compound, system, theory, effective coordination number of W, mean bond length of W [Å], effective coordination number of O, mean bond length of O [Å]
"Sr+W co-substituted Hf0.5Zr0.5O2 with the tetragonal P42/nmc structure (cation-site fractions: 3.12% Sr, 3.12% W)", "unstressed, disorder represented by a single Hf15Zr15SrWO64 quasirandom cell", r2SCAN+rVV10, 4.3, 1.839, 3.2, 2.128